First-principles data

The Si(B) defect in B1 F2 K1 O1 (P2₁/c, monoclinic) (site multiplicity 4, Wyckoff letter e, coordinates 0.35 0.23 0.87) was studied in r2SCAN with HSE06 band edges, where its zero phonon line (hole capture at charge -1) equals 5.56 eV, its relaxation energy (hole capture at charge -1) equals 3.02 eV, its emission peak if radiative (hole capture at charge -1) equals 2.54 eV and its emission width at 300 K (hole capture at charge -1) equals 1.08 eV.